First-principles data

r²SCAN gives K2Fe4O7 (P-31m) a net moment of 0.00 μB per atom.
GGA-PBE predicts that monoclinic NaCu3F7 (C2/c) ((010) biaxial strain, ε_∥ = -4.5%, ε_⊥ = 0) (remark: doubtful) has a mean in-plane stress, positive in tension of -8.937 GPa.
GGA-PBEsol gives orthorhombic Au4AgIn2Sn (Pmm2) a density of states within about 0.2 eV of the Fermi level of 0.323 states/eV per atom.
r²SCAN predicts that W2Mo3 (C2/m) (+1% uniaxial strain along [001]) has a lattice constant a of 13.00 Å, a lattice constant b of 4.455 Å, a lattice constant c of 2.769 Å, a density of 13.72 g/cm³, a mean distance to the nearest neighbour of 2.732 Å and a shortest distance from Mo to its first shell of neighbours of 2.731 Å.
PBE+U predicts that CaNiSi2O6 (C2/c) (+2% uniaxial strain along [001], other dimensions held) has a net moment of 0.20 μB per atom.
LDA predicts that beta-quartz silicon dioxide has a mean electron mass of 0.53 electron masses. When SiO2 (amorphous) is measured, the electron mass is 0.5 m_e (film, tunnelling effective mass, thermally grown thin oxide, Fowler-Nordheim tunnelling).
r²SCAN+D3(BJ) predicts that rhombohedral AlBP2 (R3m) has an elastic Debye temperature of 718.6 K.
MACE-MPA-0 (machine-learned potential) gives rhombohedral MgSnCSe (R3m) (uniaxially strained by -2.4% along [11-20]) an energy relative to the unstrained cell of 3.611 meV/atom and a uniaxial stress, positive in tension of -2.296 GPa.
PBE+D3(BJ) gives orthorhombic TaMo3S8 (Imm2) (uniaxially strained by -1% along [001]) a lattice constant a of 3.199 Å, a lattice constant b of 23.92 Å, a lattice constant c of 5.474 Å, a density of 5.750 g/cm³, a mean distance to the nearest neighbour of 2.405 Å and a shortest distance from S to its first shell of neighbours of 2.399 Å.
GGA-PBEsol predicts that TlSe-type InTlTe2 (I4/mcm) has an energy of formation of -0.11 eV per atom.
GGA-PBE gives HfFe2SnSb (I4mm) (remark: not the ground state) a volume of 19.2 Å³ per atom.
HSE06@PBE predicts that trigonal indium(III) oxide (P-3m1) has a computed band gap of 1.91 eV. When In2O3 (Ia-3) is measured, the band gap is 2.62 eV (single crystal, indirect forbidden, optical absorption).